Computed values

With harmonic transition-state theory on RPBE//rev-vdW-DF2, we obtain for O₂* → 2 O* on Cl-precovered Rh(211) (5.6 Cl/nm²) (1.07 nm² cell) (remark: any barrier to entering the layer is left out; the saddle is mainly another motion than the bond's breaking) a log10 of the reactive uptake coefficient at 300 °C, excluding site blocking by the layer of -5.8.
With harmonic transition-state theory on rev-vdW-DF2, we obtain for CH₃OH(ad) → CH₃O(ad) + H(ad) on EtCp/Ru(10-15) (EtCp precoverage 1.8 × 10¹⁴ cm⁻²) (1.69 nm² cell) (remark: this method missed its lab check on clean surfaces' barriers; any barrier to entering the layer is left out) a log10 of the reactive uptake coefficient at 300 °C, excluding site blocking by the layer of -0.3.
With harmonic transition-state theory on RPBE//rev-vdW-DF2, we obtain for the decomposition of surface-bound MoBr₄ to surface-bound MoBr₃ and Br on Mo(110) with 10.7 coadsorbed H atoms per nm² (1.12 nm² cell) (remark: any barrier to entering the layer is left out; may be too fast, as any rise to the separated fragments isn't counted) a log10 of the reactive uptake coefficient at 300 °C, excluding site blocking by the layer of 0.0.